Computed values

Be₄SiN₄ in Pnnm, copper at an interstitial site (Cuᵢ)
functional: r2SCAN, against HSE06's band edges
donor level below the CBM: 1.15 eV
deepest defect energy level (above the VBM or below the CBM, whichever is closer): 1.28 eV

ReO3-type UO₃, antimony on the uranium site (Sb_U)
functional: r2SCAN, against HSE06's band edges
donor level below the CBM: 2.57 eV
acceptor level above the VBM: 0.68 eV
deepest defect energy level (above the VBM or below the CBM, whichever is closer): 0.68 eV

Cu3PS4 in I-42m, interstitial H
functional: r2SCAN, against HSE06's band edges
donor level below the CBM: 1.04 eV
acceptor level above the VBM: 1.08 eV
deepest defect energy level (above the VBM or below the CBM, whichever is closer): 1.04 eV
defect formation energy of interstitial hydrogen in the +1 charge state for E_F at the top of the valence band: 0.90 eV

CuPN2 in I-42d, interstitial H
functional: r2SCAN+rVV10, against HSE06's band edges
donor level below the CBM: 1.11 eV
acceptor level above the VBM: 2.16 eV
deepest defect energy level (above the VBM or below the CBM, whichever is closer): 1.11 eV